{"compound": "CaY2Cu6", "space_group": "No. 191", "system": "(10-10) facet, 18.8 Å thick layer", "method": "SG4", "electron work function [eV]": 3.55}
{"compound": "Ta4Ru3Al", "space_group": "No. 123", "system": "(110) facet, 4.2 Å thick layer", "method": "r2SCAN", "electron work function [eV]": 4.33}